formula, case, method, remark, result
gallium antimonide (GaSb), "point defect Sb_{Ga}, charge 0, atom: Sb with 4 Sb at 2.90 to 2.93 Å, part of the defect", HSE06 ΔSCF on r²SCAN geometries, "such values missed their lab check, which had only other elements; one k-point can split like atoms by about 0.3 eV", Sb 3d binding energy shift with respect to the pristine bulk 0.34 eV
germanium (Ge), "(V_{Ge}–Sb_{Ge}) defect complex, at the measured lattice, charge -3, atom: Sb with 6 Ge at 2.66 to 3.28 Å, part of the defect", HSE06 ΔSCF on r²SCAN geometries, "such values missed their lab check, which had only other elements; one k-point can split like atoms by about 0.3 eV", Sb 3d BE shift referenced to the antimony-on-germanium defect with charge +1 -1.39 eV
zinc-blende SiGe, "(Sb_{Si}–B_{Si}) defect complex, an ordered alloy, charge 0, atom: Sb with 4 Ge at 2.61 to 2.64 Å, part of the defect", r²SCAN ΔSCF, "such values missed their lab check, which had only other elements; one k-point can split like atoms by about 0.3 eV", Sb 3d BE shift referenced to the antimony-on-silicon defect with charge +1 -0.32 eV; initial-state contribution to the Sb 3d core-level shift relative to substitutional Sb on the Si site in charge state +1 -0.32 eV; core-hole screening contribution to the Sb 3d binding-energy shift with respect to substitutional Sb_Si with charge +1 0.00 eV